Computed values

CuAu-ordered GaAs0.5P0.5, lattice fixed to that of Al2AsP; DFT-PBE; lowest zone-center optical phonon frequency (negative if imaginary) 86.40 cm^-1